Formula & Symmetry & Method & Result \\
\hline
rhombohedral Au$_{3}$SbS$_{3}$ & R3c & r2SCAN & shear modulus 14 GPa; modulus of elasticity 37 GPa \\
trigonal Cs$_{2}$PoO$_{3}$ & P-3 & r2SCAN & cell volume per atom 27.0 A^3/atom \\
HfZrS4 & P2/m & r²SCAN+rVV10 & formation energy from the elements -1.80 eV per atom \\
orthorhombic Li-Ba-Zn compound LiBa$_{3}$Zn$_{5}$ & Fdd2 & r2SCAN & formation energy from the elements -0.15 eV per atom \\